Sr2SiO4 (001) surface (space group No. 70), film 12.9 angstroms in thickness by HSE06 -> surface energy σ 0.73 J/m^2
Rh3In (100) surface (space group No. 139), film 7.9 angstroms in thickness by LDA (remark: doubtful: it includes the strain energy of another functional's geometry) -> surface energy σ 2.26 J/m^2
CuMnBiSe3 (001) surface (space group No. 11), film 16.5 angstroms in thickness by MACE-MPA-0 (machine-learned potential) (remark: not the ground state) -> surface energy σ 0.29 J/m^2
HfPtNiIn (110) surface (space group No. 216), film 11.3 angstroms in thickness by LDA (remark: doubtful: it includes the strain energy of another functional's geometry) -> surface energy σ 1.69 J/m^2
ZrSi2 (100) surface (space group No. 63), film 5.5 angstroms in thickness by PET-OMAD-S (machine-learned potential) -> surface energy σ 2.03 J/m^2
Hf6AgSb2 (space group P-62m), (10-10) surface, 13.3 Å film by HSE06 (remark: doubtful: it includes the strain energy of another functional's geometry) -> surface energy σ 1.77 J/m^2
BaZn2Sb2 (space group Pnma), (010) surface, 6.7 Å film by LDA (remark: doubtful: it includes the strain energy of another functional's geometry) -> surface energy σ 0.75 J/m^2
PtNi3Si4 (010) surface (space group No. 11), film 3.4 angstroms in thickness by r²SCAN+rVV10 (remark: doubtful: it includes the strain energy of another functional's geometry) -> surface energy σ 1.77 J/m^2
Co4Pd (11-20) surface (space group No. 166), film 8.9 angstroms in thickness by r2SCAN -> surface energy σ 2.06 J/m^2
Pd4Te (space group P-421c), (110) surface, 3.8 Å film by PBEsol -> surface energy σ 1.44 J/m^2
NbMoSi (001) surface (space group No. 62), film 8.0 angstroms in thickness by PET-MAD-S 1.6 (machine-learned potential) -> surface energy σ 2.71 J/m^2
D023 ZrAl3 (space group I4/mmm), (100) surface, 8.0 Å film by LDA (remark: doubtful: it includes the strain energy of another functional's geometry) -> surface energy σ 1.96 J/m^2